According to PBEsol+D3(BJ), a neutral nitrogen monovacancy (V(N)) in willemite-II Si₃N₄ (28-atom supercell, Si-rich conditions) (remark: doubtful: it includes the strain energy of another functional's geometry) has an energy of formation of 3.47 eV.
At the PBEsol+D3 level, a neutral sodium monovacancy (V(Na)) in orthorhombic NaSbSeTe [No. 31] (32-atom supercell, elemental reference states) (remark: doubtful: it includes the strain energy of another functional's geometry) shows an energy of formation of 3.14 eV.
At the DFT (r2SCAN) level, a neutral oxygen monovacancy (V(O)) (site 2 of 2) in monoclinic HfZrGe₂O₈ [No. 5] (24-atom supercell, elemental reference states) shows an energy of formation of 4.39 eV.
At the DFT (PBE) level, a neutral bismuth-on-copper antisite (Bi(Cu)) in tetragonal BiCuSeO [No. 129] (32-atom supercell, elemental reference states) shows an energy of formation of 2.61 eV.
According to DFT (PBEsol), a neutral O vacancy (site 2 of 2) in LaScNb2O8 [I-4] (24-atom cell, from the pure elements) (remark: doubtful: it includes the strain energy of another functional's geometry) has an energy of formation of 5.55 eV.
At the DFT (r2SCAN) level, a neutral tungsten-on-molybdenum antisite (W(Mo)) (site 2 of 2) in orthorhombic WMo₄C₅ [No. 38] (30-atom supercell, elemental reference states) (remark: doubtful: it includes the strain energy of another functional's geometry) shows an energy of formation of -0.02 eV.
According to PET-OMAD-S (machine-learned potential), a neutral B interstitial in LaB6 [Pm-3m] (28-atom cell, La-rich) has an energy of formation of 3.23 eV.
According to SevenNet-0 (machine-learned potential), a neutral indium monovacancy (V(In)) in orthorhombic InLiO [No. 65] (biaxially strained by -0.8% in the (110) plane (ordered-cell indices), supercell of 24 atoms, chemical potentials of the pure elements) has an energy of formation of 0.25 eV.
According to DFT (r2SCAN), a neutral Ge-on-Si antisite in IrCoGeSi [P21] (32-atom cell, from the pure elements) (remark: doubtful: it includes the strain energy of another functional's geometry) has an energy of formation of 0.81 eV.
At the DFT (PBE) level, a neutral oxygen monovacancy (V(O)) in tetragonal HfZrO₄ [No. 88] (24-atom supercell, elemental reference states) shows an energy of formation of 5.89 eV.
According to MACE-MPA-0 (machine-learned potential), a neutral nitrogen monovacancy (V(N)) (next to 2 Ge and 1 Si) in hexagonal Ge₃Si₃N₈ [No. 174] (28-atom supercell, elemental reference states) has an energy of formation of 2.83 eV.
According to DFT (PBEsol), a neutral Ge vacancy (site 9 of 15) in SiGe15 [P3m1] (48-atom cell, Ge-rich) (remark: doubtful) has an energy of formation of 2.13 eV.
According to WC, a neutral zinc-on-titanium antisite (Zn(Ti)) in B2 TiZn (32-atom supercell, Zn-rich conditions) (remark: doubtful: it includes the strain energy of another functional's geometry) has an energy of formation of 0.17 eV.
According to DFT (PBE), a neutral gallium monovacancy (V(Ga)) in orthorhombic In₂GaAlP₄ [No. 25] (32-atom supercell, elemental reference states) has an energy of formation of 4.45 eV.
According to PET-OMat-S (machine-learned potential), a neutral titanium-on-iridium antisite (Ti(Ir)) in monoclinic Ti₂IrPdSi₄ [No. 6] (32-atom supercell, elemental reference states) has an energy of formation of -0.43 eV.
At the DFT (PBEsol) level, a neutral arsenic monovacancy (V(As)) (site 1 of 3) in monoclinic Ga₅As₃Sb₂ [No. 8] (30-atom supercell, elemental reference states) (remark: doubtful) shows an energy of formation of 2.90 eV.